Calculated properties

* RbWF6 in P-1: r²SCAN+U average Bader charge of Rb 0.94 e, average Bader charge of W 3.19 e, average Bader charge of F -0.69 e
* Ca2CoRh2 in Immm: r2SCAN meta-GGA average Bader charge of Ca 1.32 e, average Bader charge of Co -0.15 e, average Bader charge of Rh -1.25 e
* La₃RuRh intermetallic in P2₁/c, monoclinic: r2SCAN meta-GGA average Bader charge of La 1.07 e, average Bader charge of Ru -1.52 e, average Bader charge of Rh -1.70 e
* SrPt₆Au₆ intermetallic in Immm, orthorhombic: r2SCAN meta-GGA average Bader charge of Sr 1.50 e, average Bader charge of Pt -0.19 e, average Bader charge of Au -0.06 e
* NiPdAl₂ intermetallic in P4/mmm, tetragonal: r2SCAN meta-GGA average Bader charge of Ni -1.40 e, average Bader charge of Pd -2.20 e, average Bader charge of Al 1.80 e
* Pt₁₂AuIn₃ intermetallic in P4/mmm, tetragonal: r2SCAN meta-GGA average Bader charge of Pt -0.30 e, average Bader charge of Au 0.06 e, average Bader charge of In 1.16 e
* Eu3ZnNb2O9 in P-3m1: r2SCAN meta-GGA average Bader charge of Eu 1.67 e, average Bader charge of Zn 1.41 e, average Bader charge of Nb 2.78 e, average Bader charge of O -1.33 e
* Mn₄Pd₇Pt intermetallic in P1̄, triclinic: r2SCAN meta-GGA average Bader charge of Mn 0.87 e, average Bader charge of Pd -0.40 e, average Bader charge of Pt -0.69 e